First-principles data

Q: What does PBE0-D3(BJ) on r2SCAN+rVV10 geometries give for one He atom in a-C:H (36 at.% H, C₉₆H₅₄) (diffusion bottleneck in a single cell, its center 1.75 Å from the closest atom of the guest-free glass, closest contact d(He–H) = 1.84 Å) (remark: not checked against measurements; the glass is a bond-switching model)?
A: The barrier to permeation (highest point of the easiest path through the glass, relative to the free gas) is 0.21 eV and the barrier to diffusion (highest point of the easiest path through the glass, relative to the lowest site) is 0.25 eV.

Q: What does r2SCAN+rVV10 give for one H2 molecule in Ga₂O₃ (amorphous) (at the bottleneck of one simulation cell, within a ring of 4 Ga and 4 O, centered 1.98 Å from the nearest atom of the unperturbed glass, shortest contact H···O 1.89 Å) (remark: not checked against measurements; a learned potential made the glass; for the intact gas, which may also react with the glass)?
A: The barrier to permeation (highest point of the easiest path through the glass, relative to the free gas) is 1.48 eV and the zero-point correction to the barrier to permeation is 0.20 eV.

Task: estimate the PBE0-D3(BJ) on r2SCAN+rVV10 geometries result for one N2 molecule in low-k organosilicate glass (SiCOH) with a 1:1 CH3:Si ratio (Si₂₂C₂₂O₃₃H₆₆ supercell) (remark: not checked against measurements; the glass is a bond-switching model; in some cells what the saddle joins is unconfirmed, or a lower path may be missing, or the top is approximate, as no saddle converged, or the gas only turns or shifts at the saddle, or one of the path's saddles is unconfirmed, so the barrier may be too low).
Answer: barrier to permeation (highest point of the easiest path through the glass, relative to the free gas, median over 5 cells) 0.25 eV and barrier to diffusion (highest point of the easiest path through the glass, relative to the lowest site, median over 5 cells) 0.46 eV

Q: What does r2SCAN+rVV10 give for one Xe atom in amorphous sp²-bonded BN (remark: not checked against measurements; the glass is a bond-switching model)?
A: The barrier to permeation (highest point of the easiest path through the glass, relative to the free gas, median over 5 cells) is 4.78 eV, the barrier to permeation with zero-point energy (highest point of the easiest path through the glass, relative to the free gas, median over 5 cells) is 4.80 eV, the barrier to diffusion (highest point of the easiest path through the glass, relative to the lowest site, median over 5 cells) is 4.93 eV and the barrier to diffusion with zero-point energy (highest point of the easiest path through the glass, relative to the lowest site, median over 5 cells) is 4.93 eV.

Q: What does r2SCAN+rVV10 give for one NH3 molecule in fluorinated silicate glass (SiOF) containing 7 at.% F (Si₃₆F₈O₆₈ cell) (diffusion bottleneck in a single cell, its center 2.37 Å from the closest atom of the guest-free glass, closest contact d(H–F) = 1.89 Å) (remark: not checked against measurements; the glass is a bond-switching model)?
A: The barrier to permeation (highest point of the easiest path through the glass, relative to the free gas) is -0.04 eV, the barrier to diffusion (highest point of the easiest path through the glass, relative to the lowest site) is 0.63 eV and the zero-point correction to the barrier to permeation is 0.10 eV.

Q: What does r2SCAN+rVV10 give for one He atom in BPSG with an atomic ratio B:P:Si = 3:2:14 (modeled as Si₂₈B₆P₄O₇₅) (bottleneck ring of one model cell (7 Si, 1 B, 3 P, 11 O), center-to-nearest-atom distance 2.42 Å in the undisturbed glass, minimum contact distance 2.48 Å (He···O)) (remark: not checked against measurements; the glass is a bond-switching model)?
A: The barrier to permeation (highest point of the easiest path through the glass, relative to the free gas) is 0.11 eV, the barrier to diffusion (highest point of the easiest path through the glass, relative to the lowest site) is 0.16 eV and the zero-point correction to the barrier to permeation is 0.04 eV.

Q: What does r2SCAN+rVV10 give for one CO2 molecule in amorphous SiBCN with 8 at.% H (Si₂₈B₂₄N₅₄C₈H₁₀ model) (diffusion bottleneck in a single cell, its center 2.43 Å from the closest atom of the guest-free glass, closest contact d(O–H) = 1.92 Å) (remark: not checked against measurements; the glass is a bond-switching model; for the intact gas, which may also react with the glass; the gas reacts beyond the saddle)?
A: The barrier to permeation (highest point of the easiest path through the glass, relative to the free gas) is 0.48 eV, the barrier to diffusion (highest point of the easiest path through the glass, relative to the lowest site) is 1.11 eV and the zero-point correction to the barrier to permeation is 0.01 eV.

Q: What does rev-vdW-DF2 on r2SCAN+rVV10 geometries give for one Kr atom in SiO₂ (amorphous, Si:OH = 6:1, model formula Si₃₆O₇₅H₆) (diffusion bottleneck in a single cell, its center 0.87 Å from the closest atom of the guest-free glass, closest contact d(Kr–H) = 2.74 Å) (remark: not checked against measurements; the glass is a bond-switching model)?
A: The barrier to permeation (highest point of the easiest path through the glass, relative to the free gas) is 1.00 eV and the barrier to diffusion (highest point of the easiest path through the glass, relative to the lowest site) is 1.14 eV.

Task: estimate the rev-vdW-DF2 on r2SCAN+rVV10 geometries result for one HF molecule in organosilica glass (SiCOH) with Si:CH3 = 3:2 (model composition Si₂₇C₁₈O₄₅H₅₄) (at the bottleneck of one simulation cell, centered 1.93 Å from the nearest atom of the unperturbed glass, shortest guest–host contact H···H 2.10 Å) (remark: not checked against measurements; the glass is a bond-switching model; the gas only turns or shifts at the saddle).
Answer: barrier to permeation (highest point of the easiest path through the glass, relative to the free gas) -0.15 eV and barrier to diffusion (highest point of the easiest path through the glass, relative to the lowest site) 0.30 eV

Q: What does r2SCAN+rVV10 give for one Ne atom in HfSiO₄ (amorphous) (at one supercell's bottleneck, ringed by 2 Hf, 4 Si and 6 O atoms and centred 1.85 Å from the nearest atom of the empty host, with a closest Ne–O contact of 2.29 Å) (remark: not checked against measurements; a learned potential made the glass)?
A: The barrier to permeation (highest point of the easiest path through the glass, relative to the free gas) is 0.79 eV, the barrier to diffusion (highest point of the easiest path through the glass, relative to the lowest site) is 0.93 eV and the zero-point correction to the barrier to permeation is 0.03 eV.

Task: estimate the PBE0-D3(BJ) on r2SCAN+rVV10 geometries result for one H2O molecule in SiCO glass without hydrogen (carbon content 9 at.%, represented by Si₄₂C₁₀O₆₄) (at the bottleneck of one simulation cell, within a ring of 9 Si and 9 O, centered 2.36 Å from the nearest atom of the unperturbed glass, shortest contact H···O 1.71 Å) (remark: not checked against measurements; the glass is a bond-switching model; for the intact gas, which may also react with the glass).
Answer: barrier to permeation (highest point of the easiest path through the glass, relative to the free gas) 0.02 eV and barrier to diffusion (highest point of the easiest path through the glass, relative to the lowest site) 0.77 eV

Q: What does r2SCAN+rVV10 give for one NH3 molecule in non-crystalline SiCN hydrogenated to 39 at.% H (cell formula Si₃₆N₂₂C₂₈H₅₄) (remark: not checked against measurements; the glass is a bond-switching model; in some cells a lower path may be missing)?
A: The barrier to permeation (highest point of the easiest path through the glass, relative to the free gas, median over 5 cells) is 0.21 eV, the barrier to permeation with zero-point energy (highest point of the easiest path through the glass, relative to the free gas, median over 5 cells) is 0.30 eV, the barrier to diffusion (highest point of the easiest path through the glass, relative to the lowest site, median over 5 cells) is 0.90 eV and the barrier to diffusion with zero-point energy (highest point of the easiest path through the glass, relative to the lowest site, median over 5 cells) is 0.92 eV.

Q: What does PBE0-D3(BJ) on r2SCAN+rVV10 geometries give for one H2 molecule in SiO₂ glass of ordinary density modelled by the bond-switching method (at the bottleneck of one simulation cell, within a ring of 7 Si and 7 O, centered 2.39 Å from the nearest atom of the unperturbed glass, shortest contact H···O 2.39 Å) (remark: the same calculation in r2SCAN+rVV10 missed its lab check on average over such films; the glass is a bond-switching model)?
A: The barrier to permeation (highest point of the easiest path through the glass, relative to the free gas) is 0.15 eV and the barrier to diffusion (highest point of the easiest path through the glass, relative to the lowest site) is 0.31 eV.

Q: What does r2SCAN on r2SCAN+rVV10 geometries give for one He atom in HfAl₂O₅ (amorphous) (at one supercell's bottleneck, ringed by 4 Al, 2 Hf and 6 O atoms and centred 1.83 Å from the nearest atom of the empty host, with a closest He–O contact of 2.07 Å) (remark: not checked against measurements; a learned potential made the glass)?
A: The barrier to permeation (highest point of the easiest path through the glass, relative to the free gas) is 1.27 eV and the barrier to diffusion (highest point of the easiest path through the glass, relative to the lowest site) is 1.07 eV.

Q: What does PBE0-D3(BJ) on r2SCAN+rVV10 geometries give for one H2 molecule in amorphous Si4O5N2 (at one cell's bottleneck, in a ring of 7 Si, 1 N and 6 O atoms, centred 1.79 Å from the nearest atom of the undisturbed glass, closest contact H to O 2.20 Å) (remark: not checked against measurements; a learned potential made the glass)?
A: The barrier to permeation (highest point of the easiest path through the glass, relative to the free gas) is 0.76 eV and the barrier to diffusion (highest point of the easiest path through the glass, relative to the lowest site) is 0.90 eV.

Task: estimate the r2SCAN on r2SCAN+rVV10 geometries result for one H2 molecule in organosilicate glass (SiCOH) with 25% of the bridging O atoms replaced by CH₂ (Si₃₂C₁₆O₄₈H₃₂ supercell) (bottleneck site of one cell, centred 1.06 Å from the nearest atom of the original gas-free glass, encircled by 9 Si, 3 C and 6 O ring atoms, nearest contact hydrogen to hydrogen at 1.94 Å) (remark: not checked against measurements; the glass is a bond-switching model).
Answer: barrier to permeation (highest point of the easiest path through the glass, relative to the free gas) 0.55 eV and barrier to diffusion (highest point of the easiest path through the glass, relative to the lowest site) 0.58 eV